Computed values

a free-standing (11-20) film of 6 cation layers cut from α (corundum, R-3c) Al2O3, indexed on a 4.8 × 4.8 × 13.0 Å cell, with 4 H2O taken up on each face per 36 Å² cell by one-shot HSE06 on r2SCAN+rVV10 orbitals and geometries (remark: not checked against measurements) -> relative energy (bulk R-3c corundum plus free H2O at 0 K taken as zero) -46.3 meV per cation